| formula | symmetry | functional | electric field gradient Vzz at Mo [×10²¹ V/m²] | quadrupole asymmetry parameter for molybdenum | modulus of the molybdenum nuclear quadrupole coupling e²Qq/h [MHz] | highest NQR transition frequency for Mo [MHz] | electric field gradient Vzz at Te [×10²¹ V/m²] | quadrupole asymmetry parameter for tellurium |
|---|---|---|---|---|---|---|---|---|
| MoTeO6 | R-3 | DFT (r2SCAN) | -1.54 | 0.00 | 0.817 | 0.245 | -1.36 | 0.00 |